Computed values

crystal & case & functional & remark & result \\
\hline
*CH3C(O)CHC(CH2)O + *O → *CH2C(O)CHC(CH2)O + *OH on Ru(10-15) & - & harmonic transition-state theory on rev-vdW-DF2 & this method missed its lab check on barriers & log10 of the forward rate coefficient in s⁻¹ per surface site at 200 °C, for unit coverages of the reactants -0.9; log10 of the forward rate coefficient in s⁻¹ per surface site at 300 °C, for unit coverages of the reactants 1.3; log10 of the forward rate coefficient in s⁻¹ per surface site at 400 °C, for unit coverages of the reactants 2.8; log10 of the reverse rate coefficient in s⁻¹ per surface site at 300 °C, for unit coverages of the reacting species -0.6 \\
CH3CH(CH3)O* → CH3C(CH3)O* + H* on C49 TiSi2(021) (Si-terminated, a < c < b setting) & - & harmonic transition-state theory on rev-vdW-DF2 & this method missed its lab check on barriers & log10 of the forward rate constant in s⁻¹ at 200 °C -2.1; log10 of the forward rate constant in s⁻¹ at 300 °C 0.6; log10 of the forward rate constant in s⁻¹ at 400 °C 2.5 \\
the reaction Mo(NH2)F6* → Mo(HF)(NH)F5* on Mo/N-terminated β-Mo2N(001) & - & harmonic transition-state theory on rev-vdW-DF2 & this method missed its lab check on barriers; only an estimate, as no saddle converged & log10 of the forward rate constant in s⁻¹ at 200 °C 1.7; log10 of the forward rate constant in s⁻¹ at 300 °C 3.6; log10 of the forward rate constant in s⁻¹ at 400 °C 5.0 \\
the reaction CH3N* → CH2N* + H* on Si-terminated CoSi2(111) & - & harmonic transition-state theory on RPBE//rev-vdW-DF2 & - & log10 of the forward rate constant in s⁻¹ at 200 °C 5.1; log10 of the forward rate constant in s⁻¹ at 300 °C 6.3; log10 of the forward rate constant in s⁻¹ at 400 °C 7.2; log10 of the reverse rate coefficient in s⁻¹ per surface site at 300 °C, for unit coverages of the reacting species 4.8 \\
the reaction CH2N* → HCN* + H* on Si-terminated hexagonal MoSi2(10-11) & - & harmonic transition-state theory on r²SCAN+rVV10//rev-vdW-DF2 & the same calculation in rev-vdW-DF2 missed its lab check on barriers & log10 of the forward rate constant in s⁻¹ at 200 °C 5.7; log10 of the forward rate constant in s⁻¹ at 300 °C 7.0; log10 of the forward rate constant in s⁻¹ at 400 °C 7.9; log10 of the reverse rate coefficient in s⁻¹ per surface site at 300 °C, for unit coverages of the reacting species 3.9 \\
*SiHI2 → *SiHI + *I on the Ni/Si-terminated NiSi(111) facet & - & harmonic transition-state theory on RPBE//rev-vdW-DF2 & - & log10 of the forward rate constant in s⁻¹ at 200 °C 11.2; log10 of the forward rate constant in s⁻¹ at 300 °C 11.5; log10 of the forward rate constant in s⁻¹ at 400 °C 11.7; log10 of the reverse rate coefficient in s⁻¹ per surface site at 300 °C, for unit coverages of the reacting species 4.7 \\
surface reaction CH3N(C)CHC_ads → CH3NC_ads + CHC_ads at the Al/Co-terminated (110) surface of CoAl & - & harmonic transition-state theory on optB88-vdW//rev-vdW-DF2 & the same calculation in rev-vdW-DF2 missed its lab check on barriers; the program warned about an electronic state; a much lower path may exist & log10 of the forward rate constant in s⁻¹ at 200 °C -1.1; log10 of the forward rate constant in s⁻¹ at 300 °C 1.5; log10 of the forward rate constant in s⁻¹ at 400 °C 3.3 \\
*CH2CH2OH → *CH2CHOH + *H over Cu(111) & - & harmonic transition-state theory on optB88-vdW//rev-vdW-DF2 & the same calculation in rev-vdW-DF2 missed its lab check on barriers & log10 of the forward rate constant in s⁻¹ at 200 °C 4.3; log10 of the forward rate constant in s⁻¹ at 300 °C 5.9; log10 of the forward rate constant in s⁻¹ at 400 °C 7.0; log10 of the reverse rate coefficient in s⁻¹ per surface site at 300 °C, for unit coverages of the reacting species 5.2 \\
*CH3C(CH)CH2 → *CH3C(CH)CH + *H on the Al/Rh-terminated RhAl(110) facet & - & harmonic transition-state theory on r²SCAN+rVV10//rev-vdW-DF2 & the same calculation in rev-vdW-DF2 missed its lab check on barriers & log10 of the forward rate constant in s⁻¹ at 200 °C 8.1; log10 of the forward rate constant in s⁻¹ at 300 °C 9.0; log10 of the forward rate constant in s⁻¹ at 400 °C 9.7; log10 of the reverse rate coefficient in s⁻¹ per surface site at 300 °C, for unit coverages of the reacting species 8.5 \\
*SiH3 → *SiH2 + *H over Mo(321) & - & harmonic transition-state theory on r²SCAN+rVV10//rev-vdW-DF2 & the same calculation in rev-vdW-DF2 missed its lab check on barriers & log10 of the forward rate constant in s⁻¹ at 200 °C 12.8; log10 of the forward rate constant in s⁻¹ at 300 °C 12.9; log10 of the forward rate constant in s⁻¹ at 400 °C 13.0; log10 of the reverse rate coefficient in s⁻¹ per surface site at 300 °C, for unit coverages of the reacting species 7.7 \\
the reaction C2* → 2 C* on Si-terminated HfSi(210) (axes b < c < a) & - & harmonic transition-state theory on r²SCAN+rVV10//rev-vdW-DF2 & the same calculation in rev-vdW-DF2 missed its lab check on barriers; the saddle has no imaginary mode on a rigid slab; the surface itself rearranges & log10 of the forward rate constant in s⁻¹ at 200 °C -6.5; log10 of the forward rate constant in s⁻¹ at 300 °C -3.0; log10 of the forward rate constant in s⁻¹ at 400 °C -0.6 \\
conversion of hexafluoroacetylacetonate and N2H4 to hexafluoroacetylacetone (enol) and NH2NH on rhodium (111) (all species adsorbed) & Hhfac: hexafluoroacetylacetone (enol), hfac: hexafluoroacetylacetonate & harmonic transition-state theory on rev-vdW-DF2 & this method missed its lab check on barriers; the saddle has no imaginary mode on a rigid slab; a lower minimum lies just before the saddle & log10 of the forward rate coefficient in s⁻¹ per surface site at 200 °C, for unit coverages of the reactants 13.0; log10 of the forward rate coefficient in s⁻¹ per surface site at 300 °C, for unit coverages of the reactants 12.8; log10 of the forward rate coefficient in s⁻¹ per surface site at 400 °C, for unit coverages of the reactants 12.6 \\
loss of one H from AlH2(N(CH3)2)* to form AlH(N(CH3)2)* and H* on tungsten (110) & - & harmonic transition-state theory on RPBE//rev-vdW-DF2 & - & log10 of the forward rate constant in s⁻¹ at 200 °C 12.5; log10 of the forward rate constant in s⁻¹ at 300 °C 12.6; log10 of the forward rate constant in s⁻¹ at 400 °C 12.7; log10 of the reverse rate coefficient in s⁻¹ per surface site at 300 °C, for unit coverages of the reacting species 10.8; reactive sticking coefficient at 300 °C (log10) 0.0 \\
the reaction CH3CCHCCH* → CH3CCH* + CHC* on Si-terminated NiSi2(111) & - & harmonic transition-state theory on r²SCAN+rVV10//rev-vdW-DF2 & the same calculation in rev-vdW-DF2 missed its lab check on barriers & log10 of the forward rate constant in s⁻¹ at 200 °C -7.9; log10 of the forward rate constant in s⁻¹ at 300 °C -4.1; log10 of the forward rate constant in s⁻¹ at 400 °C -1.4; log10 of the reverse rate coefficient in s⁻¹ per surface site at 300 °C, for unit coverages of the reacting species 7.4 \\
the reaction cyclo[C(CH2CH3)(SiI3)CHCHCHCH]* → (EtCp)* + SiI3* on Ru/Si-terminated CsCl-type RuSi(110) & - & harmonic transition-state theory on optB88-vdW//rev-vdW-DF2 & the same calculation in rev-vdW-DF2 missed its lab check on barriers; a lower path, on which other bonds change too, may exist; only an estimate, as no saddle converged & log10 of the forward rate constant in s⁻¹ at 200 °C 6.2; log10 of the forward rate constant in s⁻¹ at 300 °C 7.2; log10 of the forward rate constant in s⁻¹ at 400 °C 8.0; log10 of the reverse rate coefficient in s⁻¹ per surface site at 300 °C, for unit coverages of the reacting species -6.8; reactive sticking coefficient at 300 °C (log10) 0.0 \\
surface reaction SiF2N(CH3)2_ads → N(CH3)2_ads + SiF2_ads at the Co/Si-terminated (100) surface of CoSi & - & harmonic transition-state theory on r²SCAN+rVV10//rev-vdW-DF2 & the same calculation in rev-vdW-DF2 missed its lab check on barriers; the slab's lower magnetic state isn't used & log10 of the forward rate constant in s⁻¹ at 200 °C 3.5; log10 of the forward rate constant in s⁻¹ at 300 °C 5.3; log10 of the forward rate constant in s⁻¹ at 400 °C 6.5; log10 of the reverse rate coefficient in s⁻¹ per surface site at 300 °C, for unit coverages of the reacting species 10.3 \\
Al–F scission in adsorbed Al(N(CH3)2)2F yielding surface-bound Al(N(CH3)2)2 and F fragments on Al/Ir-terminated IrAl(110) & - & harmonic transition-state theory on RPBE//rev-vdW-DF2 & - & log10 of the forward rate constant in s⁻¹ at 200 °C 4.7; log10 of the forward rate constant in s⁻¹ at 300 °C 6.3; log10 of the forward rate constant in s⁻¹ at 400 °C 7.4; log10 of the reverse rate coefficient in s⁻¹ per surface site at 300 °C, for unit coverages of the reacting species 11.8; reactive sticking coefficient at 300 °C (log10) -1.8 \\
the reaction Al(N(CH3)2)(Cp)* → Al(N(CH3)2)* + (Cp)* on Al-terminated γ-TiAl(110) & - & harmonic transition-state theory on RPBE//rev-vdW-DF2 & - & log10 of the forward rate constant in s⁻¹ at 200 °C 6.6; log10 of the forward rate constant in s⁻¹ at 300 °C 7.9; log10 of the forward rate constant in s⁻¹ at 400 °C 8.7; log10 of the reverse rate coefficient in s⁻¹ per surface site at 300 °C, for unit coverages of the reacting species 12.3 \\
the reaction AlH(CH3)2Cl* → AlH(CH3)2* + Cl* on Al-terminated RuAl(100) & - & harmonic transition-state theory on RPBE//rev-vdW-DF2 & - & log10 of the forward rate constant in s⁻¹ at 200 °C 12.1; log10 of the forward rate constant in s⁻¹ at 300 °C 12.2; log10 of the forward rate constant in s⁻¹ at 400 °C 12.2; log10 of the reverse rate coefficient in s⁻¹ per surface site at 300 °C, for unit coverages of the reacting species 10.0 \\
the reaction SiBr* → Br* + Si* on Si-terminated TiSi(210) (axes b < c < a) & - & harmonic transition-state theory on RPBE//rev-vdW-DF2 & - & log10 of the forward rate constant in s⁻¹ at 200 °C 11.5; log10 of the forward rate constant in s⁻¹ at 300 °C 11.7; log10 of the forward rate constant in s⁻¹ at 400 °C 11.8; log10 of the reverse rate coefficient in s⁻¹ per surface site at 300 °C, for unit coverages of the reacting species 8.8 \\
SiH2I2_ad → SiHI2_ad + H_ad on δ-Ni2Si (100) (Ni-terminated, axes b < a < c) & - & harmonic transition-state theory on RPBE//rev-vdW-DF2 & an adsorbate has partly split; it probably has a faster way to split & log10 of the forward rate constant in s⁻¹ at 200 °C 13.0; log10 of the forward rate constant in s⁻¹ at 300 °C 13.1; log10 of the forward rate constant in s⁻¹ at 400 °C 13.1 \\
the reaction CH2CNH* → CH2CN* + H* on Si-terminated IrSi(011) (axes b < a < c) & - & harmonic transition-state theory on RPBE//rev-vdW-DF2 & - & log10 of the forward rate constant in s⁻¹ at 200 °C -3.2; log10 of the forward rate constant in s⁻¹ at 300 °C -0.3; log10 of the forward rate constant in s⁻¹ at 400 °C 1.7; log10 of the reverse rate coefficient in s⁻¹ per surface site at 300 °C, for unit coverages of the reacting species -0.2; reactive sticking coefficient at 300 °C (log10) -5.6 \\
the reaction SiH2OC(CH3)(CHC(CH3)(O))* → SiHOC(CH3)(CHC(CH3)(O))* + H* on Co(0001) & - & harmonic transition-state theory on rev-vdW-DF2 & this method missed its lab check on barriers; the barrier may be far too high, as the path may not begin at the reactant's lowest pose & log10 of the forward rate constant in s⁻¹ at 200 °C 10.0; log10 of the forward rate constant in s⁻¹ at 300 °C 10.7; log10 of the forward rate constant in s⁻¹ at 400 °C 11.1; log10 of the reverse rate coefficient in s⁻¹ per surface site at 300 °C, for unit coverages of the reacting species 9.5 \\
SiBr2Cl* → SiBrCl* + Br* on the Si-terminated tetragonal WSi2(112) surface & - & harmonic transition-state theory on r²SCAN+rVV10//rev-vdW-DF2 & the same calculation in rev-vdW-DF2 missed its lab check on barriers & log10 of the forward rate constant in s⁻¹ at 200 °C 11.0; log10 of the forward rate constant in s⁻¹ at 300 °C 11.3; log10 of the forward rate constant in s⁻¹ at 400 °C 11.4; log10 of the reverse rate coefficient in s⁻¹ per surface site at 300 °C, for unit coverages of the reacting species 6.4 \\
conversion of hexafluoroacetylacetonate and H2O to hexafluoroacetylacetone (enol) and OH on iridium (111) (all species adsorbed) & Hhfac: hexafluoroacetylacetone (enol), hfac: hexafluoroacetylacetonate & harmonic transition-state theory on RPBE//rev-vdW-DF2 & a lower minimum lies just before the saddle & log10 of the forward rate coefficient in s⁻¹ per surface site at 200 °C, for unit coverages of the reactants 8.2; log10 of the forward rate coefficient in s⁻¹ per surface site at 300 °C, for unit coverages of the reactants 8.8; log10 of the forward rate coefficient in s⁻¹ per surface site at 400 °C, for unit coverages of the reactants 9.2 \\
the reaction HfCl3* → HfCl2* + Cl* on Hf/N-terminated HfN(100) & - & harmonic transition-state theory on rev-vdW-DF2 & this method missed its lab check on barriers; the program warned about an electronic state & log10 of the forward rate constant in s⁻¹ at 200 °C 8.5; log10 of the forward rate constant in s⁻¹ at 300 °C 9.2; log10 of the forward rate constant in s⁻¹ at 400 °C 9.7; log10 of the reverse rate coefficient in s⁻¹ per surface site at 300 °C, for unit coverages of the reacting species 7.8 \\
*HN(CH3)2 → *N(CH3)2 + *H on Mo3Si(110) (Si-terminated) & - & harmonic transition-state theory on r²SCAN+rVV10//rev-vdW-DF2 & the same calculation in rev-vdW-DF2 missed its lab check on barriers & log10 of the forward rate constant in s⁻¹ at 200 °C 2.7; log10 of the forward rate constant in s⁻¹ at 300 °C 4.6; log10 of the forward rate constant in s⁻¹ at 400 °C 5.9; log10 of the reverse rate coefficient in s⁻¹ per surface site at 300 °C, for unit coverages of the reacting species 5.7; reactive sticking coefficient at 300 °C (log10) -2.1 \\
acac(ads) → CH3C(O)CHC(CH2)O(ads) + H(ads) on Al3Sc(111) with mixed Al/Sc termination & acac: acetylacetonate & harmonic transition-state theory on rev-vdW-DF2 & this method missed its lab check on barriers & log10 of the forward rate constant in s⁻¹ at 200 °C 5.8; log10 of the forward rate constant in s⁻¹ at 300 °C 7.0; log10 of the forward rate constant in s⁻¹ at 400 °C 7.8; log10 of the reverse rate coefficient in s⁻¹ per surface site at 300 °C, for unit coverages of the reacting species 5.6 \\
elementary step MoF* + H* → Mo* + HF* on Mo5Si3(110) with Si termination & - & harmonic transition-state theory on r²SCAN+rVV10//rev-vdW-DF2 & the same calculation in rev-vdW-DF2 missed its lab check on barriers; the saddle is only one stage's, and another may be higher; DFT didn't follow the whole path; the saddle is mainly another motion than the bond's breaking & log10 of the forward rate coefficient in s⁻¹ per surface site at 200 °C, for unit coverages of the reactants -12.5; log10 of the forward rate coefficient in s⁻¹ per surface site at 300 °C, for unit coverages of the reactants -7.7; log10 of the forward rate coefficient in s⁻¹ per surface site at 400 °C, for unit coverages of the reactants -4.4; log10 of the reverse rate coefficient in s⁻¹ per surface site at 300 °C, for unit coverages of the reacting species 13.0 \\
*CH3CH(C)NCHCNC(CH2)CH2 → *CH3CH(C)NCHCNC(CH)CH2 + *H over Ni(111) & - & harmonic transition-state theory on optB88-vdW//rev-vdW-DF2 & the same calculation in rev-vdW-DF2 missed its lab check on barriers & log10 of the forward rate constant in s⁻¹ at 200 °C 2.0; log10 of the forward rate constant in s⁻¹ at 300 °C 4.0; log10 of the forward rate constant in s⁻¹ at 400 °C 5.5; log10 of the reverse rate coefficient in s⁻¹ per surface site at 300 °C, for unit coverages of the reacting species 7.6 \\
the reaction AlBr2* → AlBr* + Br* on Al-terminated Al3Ti(110) & - & harmonic transition-state theory on optB88-vdW//rev-vdW-DF2 & the same calculation in rev-vdW-DF2 missed its lab check on barriers & log10 of the forward rate constant in s⁻¹ at 200 °C 9.2; log10 of the forward rate constant in s⁻¹ at 300 °C 9.8; log10 of the forward rate constant in s⁻¹ at 400 °C 10.2; log10 of the reverse rate coefficient in s⁻¹ per surface site at 300 °C, for unit coverages of the reacting species 12.4 \\
reaction Rh(C2H4)* → Rh* + C2H4* on Si-terminated MnP-type RhSi(011) (axes b < a < c) & - & harmonic transition-state theory on r²SCAN+rVV10//rev-vdW-DF2 & the same calculation in rev-vdW-DF2 missed its lab check on barriers & log10 of the forward rate constant in s⁻¹ at 200 °C -1.5; log10 of the forward rate constant in s⁻¹ at 300 °C 0.9; log10 of the forward rate constant in s⁻¹ at 400 °C 2.6; log10 of the reverse rate coefficient in s⁻¹ per surface site at 300 °C, for unit coverages of the reacting species 7.1 \\